Task: estimate the BEEF-vdW result for Zn4AuP7 (zinc gold phosphide) [#1] (far pair).
Answer: calculated HOMO-LUMO gap 0.066 eV

Task: estimate the v2-sregTM result for the (100) facet of TaMo2B2 (tantalum molybdenum boride) [#127] (6.1 Å film).
Answer: density of states N(E) averaged over approximately E_F ± 0.2 eV 0.736 states/eV per atom

Task: estimate the optB88-vdW result for a neutral interstitial H atom in ordered Ga0.125Al0.875P0.875As0.125 [#8] (32-atom cell, from the pure elements) (remark: doubtful: it includes the strain energy of another functional's geometry).
Answer: E_form 1.90 eV

Q: What does r²SCAN give for the (001) surface of MnTiO3 [Pnma] (10.2 Å film) (remark: not the ground state)?
A: The mean nearest-neighbour (NN) spacing is 1.922 Å, the slab thickness d between the centres of the outermost atoms is 9.410 Å and the shortest interatomic distance is 1.792 Å.

Task: estimate the PET-OMAD-S (machine-learned potential) result for Ca substituting for Sr (14-fold site) in Sr10Si10O [C2/m] (1 in 20).
Answer: substitutional energy -0.50 eV

Q: What does r²SCAN give for the (110) surface of CuIn3 [P21/m] (3.5 Å film)?
A: The E_surf is 0.61 J/m2.

Q: What does r²SCAN give for Pd substituting for Ni in L10 NiCu [P4/mmm] (1 in 16)?
A: The lattice constant a is 2.485 Å, the cell parameter along the c axis is 3.583 Å, the mean distance between the dopant and its 12 nearest neighbours is 2.553 Å and the relative change in volume per atom is 1.500 %.

Task: estimate the N12-SX result for the (100) Al2GaPSb2 surface [#44] (10.5 Å film).
Answer: ionization energy 5.27 eV

Q: What does GW (G₀W₀@r2SCAN) give for Br at the Cl position (site 1 of 2) in GaCuCl2I2 [#1] (1 in 12)?
A: The calculated largest E_g near the Fermi energy is 3.826 eV and the calculated HOMO-LUMO gap is 3.826 eV.

Task: estimate the r2SCAN+SOC result for neutral antisite Ti on the Zr sublattice (site 3 of 3) in Zr5TiN6 (zirconium titanium nitride) [#12] (36-atom cell).
Answer: density of states N(E) averaged over approximately E_F ± 0.4 eV 0.386 states/eV per atom

Task: estimate the r2SCAN+SOC result for a neutral Ti vacancy in TiTaCu [P4/nmm] (24-atom cell).
Answer: density of states N(E) averaged over approximately E_F ± 0.4 eV 0.908 states/eV per atom

Q: What does GGA-PBEsol give for Fe substituting for Co in Li2CoCrO4 [P2/m] (1 in 8)?
A: The net spin magnetic moment per cell is 5 μB and the largest atomic spin magnetic moment is 3.719 μB.

Task: estimate the r²SCAN result for Fe at the Co position in Ba2CoPtO6 (barium cobalt platinum oxide) [#225] (1 in 4) (remark: not the ground state; doubtful: the run may have ended in a false, metastable or unconverged electronic or spin state).
Answer: substitutional energy -1.70 eV

Q: What does r²SCAN give for the (001) Tl2BeGeTe4 surface [#121] (9.8 Å film)?
A: The calculated E_g is 0.29 eV.

Q: What does r²SCAN give for the (11-20) Ba2PI surface [#166] (11.7 Å film)?
A: The electron affinity (EA) is 1.81 eV.

Q: What does MS0 give for AlB2-type ZrB2?
A: The density of states N(E) averaged over approximately E_F ± 0.4 eV is 0.102 states/eV per atom.

Task: estimate the GGA-PBEsol result for Br at the O position in 3R-GaAgO2 (1 in 14).
Answer: calculated largest E_g near the Fermi energy 0.415 eV and calculated HOMO-LUMO gap 0.000 eV
In the lab, undoped GaAgO2 (α, delafossite, R-3m) shows a band gap of 2.38 eV.

Task: estimate the SCAN+rVV10 result for the (110) facet of Bi3InTe6 (bismuth indium telluride) [#36] (9.6 Å film).
Answer: calculated E_g 1.00 eV

Q: What does SevenNet-0 (machine-learned potential) give for Al3GaSe2S2Te2 [P1]?
A: The shear sound speed (polycrystalline) is 1.903 km/s and the Debye temperature Θ_D from the average sound velocity is 205.4 K.

Q: What does r²SCAN give for Ca at the Sr position in SrMg6Al2 intermetallic [#123] (1 in 4)?
A: The lattice constant a is 4.625 Å, the cell parameter along the c axis is 10.16 Å, the mean distance between the dopant and its 16 nearest neighbours is 3.611 Å and the relative change in volume per atom is -0.783 %.

Task: estimate the HSEsol+SOC result for the (010) facet of CaTi2WO8 (calcium titanium tungsten oxide) [#12] (9.6 Å film).
Answer: ionization energy 8.03 eV

Task: estimate the DFT-LDA result for La6ZrO12 (lanthanum zirconium oxide) [#148].
Answer: density of states N(E) averaged over approximately E_F ± 0.4 eV 1.006 states/eV per atom

Task: estimate the optB88-vdW result for a neutral interstitial H atom in La6RuPt2Pd intermetallic [#146] (30-atom cell, from the pure elements) (remark: doubtful: it includes the strain energy of another functional's geometry).
Answer: E_form -0.46 eV

Q: What does HISS give for the (010) CdPb2S2Se surface [#1] (4.2 Å film)?
A: The electron affinity (EA) is 3.24 eV.

Q: What does PET-MAD-S 1.6 (machine-learned potential) give for RhPt5 intermetallic [#123]?
A: The ΔE_f is -0.02 eV atom⁻¹.

Task: estimate the rMS-RPBEl result for Cd at the Ti position in Ti2Ag intermetallic [#139] (25% Cd).
Answer: density of states N(E) averaged over approximately E_F ± 0.4 eV 0.977 states/eV per atom

Q: What does r²SCAN give for the (010) facet of Bi3InS6 (bismuth indium sulfide) [#11] (4.0 Å film)?
A: The calculated E_g is 1.68 eV.

Task: estimate the r²SCAN result for Ni2Ru2Co4Si3Ge [Pm].
Answer: cell volume per atom 11.5 A^3/atom

Task: estimate the r²SCAN result for Pd2Au3CuSn6 intermetallic [#12].
Answer: density of states N(E) averaged over approximately E_F ± 0.4 eV 0.338 states/eV per atom

Task: estimate the M06-SX result for rock-salt ZnO [#225].
Answer: calculated E_g 3.03 eV
When ZnO (P63mc) is measured, the band gap is 3.37 eV (300 K).

Q: What does r2SCAN+D3(BJ)-ATM give for the (100) surface of BaIr2Sn2 [P4/nmm] (4.5 Å film)?
A: The E_vac − E_F is 3.33 eV.

Task: estimate the PET-OMat-S (machine-learned potential) result for Bi at the Ge position (site 1 of 2) in Y8Ge5Te [#82] (1 in 10).
Answer: substitutional energy 0.49 eV